{"compound": "single O atom adsorbed on Ru(10-15) with 1.8 preadsorbed C6H5CH2CH3 per nm²", "system": "1.69 nm² cell, PhEt: ethylbenzene", "method": "optB88-vdW//rev-vdW-DF2", "remark": "the same calculation in rev-vdW-DF2 missed its lab check on clean surfaces; the clean surface's cell may differ in width", "E_ads − E_ads(clean surface), positive if weaker [eV]": -0.08}
{"compound": "COOH adsorbed on the Mo(110) surface with 2.3 preadsorbed acetylacetonate ligands per nm²", "system": "1.75 nm² cell, acac: acetylacetonate", "method": "rev-vdW-DF2", "remark": "this method missed its lab check on clean surfaces; the layer has a lower arrangement that the search missed; the clean surface's cell may differ in width", "E_ads − E_ads(clean surface), positive if weaker [eV]": 0.38}
{"compound": "SiH3CH3 on Si-terminated MnP-type RhSi(011) (cell axes b < a < c) pre-covered with 12.6 Si/nm²", "system": "1.58 nm² cell", "method": "r2SCAN+rVV10//rev-vdW-DF2", "remark": "the same calculation in rev-vdW-DF2 missed its lab check on clean surfaces; the search may have missed a lower arrangement of the layer; it binds differently on the clean surface", "E_ads − E_ads(clean surface), positive if weaker [eV]": 0.24}
{"compound": "adsorbed I atom on the (111) surface of Ir precovered with 1.9 CF3C(O)CHC(O)CF3 per nm²", "system": "1.61 nm² cell, hfac: hexafluoroacetylacetonate", "method": "rev-vdW-DF2", "remark": "this method missed its lab check on clean surfaces; the clean surface's cell may differ in width", "E_ads − E_ads(clean surface), positive if weaker [eV]": 0.10}
{"compound": "MoOCl4 on N(CH3)2-precovered (3.2 nm⁻²) Si-terminated tetragonal MoSi2(112)", "system": "1.24 nm² cell", "method": "rev-vdW-DF2", "remark": "this method missed its lab check on clean surfaces; the surface itself rearranges; it may split as it lands", "E_ads − E_ads(clean surface), positive if weaker [eV]": 0.32}
{"compound": "(CH3)3CNH2 adsorbed on a (111) rhodium surface already carrying 1.9 ethylcyclopentadienyl ligands per square nanometer", "system": "1.57 nm² cell", "method": "r2SCAN+rVV10//rev-vdW-DF2", "remark": "the same calculation in rev-vdW-DF2 missed its lab check on clean surfaces; the slab's lower magnetic state isn't used; the clean surface's cell may differ in width", "E_ads − E_ads(clean surface), positive if weaker [eV]": 0.39}
{"compound": "SiHCl2 on N(CH3)2-precovered (4.0 nm⁻²) Si-terminated tetragonal WSi2(112)", "system": "1.24 nm² cell", "method": "RPBE//rev-vdW-DF2", "remark": "the same calculation in rev-vdW-DF2 missed its lab check on clean surfaces; an adsorbed state may be short-lived", "E_ads − E_ads(clean surface), positive if weaker [eV]": 1.47}
{"compound": "atomic Cl adsorbed on Co/Si-terminated CoSi(100) precovered with 3.2 Me-amd per nm²", "system": "1.56 nm² cell, Me-amd: N,N'-dimethylacetamidinate", "method": "r2SCAN+rVV10//rev-vdW-DF2", "remark": "the same calculation in rev-vdW-DF2 missed its lab check on clean surfaces; the layer rearranges into a lower form than its reference; the slab's lower magnetic state isn't used; the clean surface's cell may differ in width", "E_ads − E_ads(clean surface), positive if weaker [eV]": -0.21}